* Ga₃Se₂O₈F₅ (#15): r2SCAN mean electron effective mass 0.53 electron masses
* Mg₂GeO₄ (#227): HSE06 with spin-orbit coupling where it matters mean electron effective mass 0.36 electron masses